Computed values

Q: What does MACE-MPA-0 (machine-learned potential) give for MnCoFePt5Pd2Ni2 (No. 6)?
A: The transverse speed of sound in a polycrystal is 2.280 km/s and the elastic Debye temperature is 314.7 K.

Q: What does SevenNet-0 (machine-learned potential) give for FeCoNi6 (Cmcm)?
A: The transverse speed of sound in a polycrystal is 2.705 km/s and the elastic Debye temperature is 408.1 K.